Within DFT-PBEsol, BaV2CoO8 (P-3) (remark: doubtful) is found to have a cell volume per atom of 13.5 Å³ per atom. Within DFT-PBEsol, a S_Cl center in a sheet of TeAsCl (1 out of 12) is found to have a ΔE_sub of 1.65 eV. A Ti_Cu center in cubic Cu3AsS4 (P-43m, no. 215) (1 out of 12) was studied in hybrid DFT (HSE06), where its density of states within about 0.4 eV of the Fermi energy equals 0.174 states/eV per atom. A neutral Al vacancy (6-fold site) in Co2AgCu2Al5 (Cm) (30-atom cell, from the pure elements) was studied in PET-OMAD-S (machine-learned potential), where its E_f equals 2.41 eV. Within rVV10, a neutral Vac_Bi center in monoclinic BiSBr (P21/m, no. 11) (supercell size: 24 atoms) is found to have a net spin magnetisation per cell of 1 Bohr magnetons and a maximum spin magnetic moment on a single atom of 0.250 Bohr magnetons. Within DFT (r2SCAN), a Pb_Bi center in tetragonal BiBa2 (I4/mmm, no. 139) (1 out of 10) (remark: doubtful: the average over energy may be far from the value at the Fermi level itself, and can even change the other way) is found to have a density of states within about 0.4 eV of the Fermi energy of 0.451 states/eV per atom. Within optB88-vdW, the (001) face of monoclinic InHBr (C2/m, no. 12) (film thickness 13.4 Å) (remark: doubtful: it includes the strain energy of another functional's geometry) is found to have a surface energy σ of 0.18 J/m². Within rVV10, a neutral Vac_In center (site 2 of 2) in tetragonal In3Pt12Mo (P4/mmm, no. 123) (32-atom supercell, referenced to the pure elements) is found to have an E_f of 2.36 eV.